MoSSe3W (#11) was studied in r2SCAN+D3(BJ), where its cell volume per atom equals 19.9 Å³/atom.
Within r2SCAN meta-GGA, AuNbZr2 (#123) is found to have a cell volume per atom of 20.0 Å³/atom.
Al11InP2Sb10 (#38) was studied in DFT (PBEsol), where its cell volume per atom equals 28.1 Å³/atom.
Within DFT (PBEsol), Ga4AlBAs4Sb2 (Cm) is found to have a cell volume per atom of 22.7 Å³/atom.
CuSe2Te2 (#15) was studied in DFT (PBEsol), where its cell volume per atom equals 25.2 Å³/atom.
Within r2SCAN meta-GGA, In2N4SiZn (#42) is found to have a cell volume per atom of 12.8 Å³/atom.
MgHfN2 (R-3m) was studied in PET-OMat-S (machine-learned potential), where its cell volume per atom equals 11.3 Å³/atom.
MoPtSe6V (#8) was studied in r2SCAN+rVV10+SOC, where its cell volume per atom equals 20.4 Å³/atom.